Simulation summary

Crystal	System	Functional	Remark	Quadrupole coupling eQVzz/h of ¹⁰¹Ru [MHz]
argutite (GeO2)	point defect Ru(Ge), charge +1, spin 3/2, about D2h symmetry, nucleus: Ru with 6 O at 1.91 to 1.94 Å, part of the defect and with the most spin	r2SCAN on HSE06 geometries	not checked against measurements	55.2
alpha-Al2O3	point defect Ru(Al), charge 0, spin 1/2, about C3 symmetry, nucleus: Ru with 6 O at 2.00 to 2.03 Å, part of the defect and with the most spin	r2SCAN on HSE06 geometries	not checked against measurements	203
AlN	point defect Ru(Al), charge 0, spin 1/2, about C1 symmetry, nucleus: Ru with 4 N at 2.01 to 2.10 Å, part of the defect and with the most spin	PBEsol on HSE06 geometries	not checked against measurements	-120
GaN	point defect Ru(Ga), charge +2, spin 1/2, about Cs symmetry, nucleus: Ru with 4 N at 1.88 to 1.93 Å, part of the defect and with the most spin	r2SCAN on HSE06 geometries	not checked against measurements	158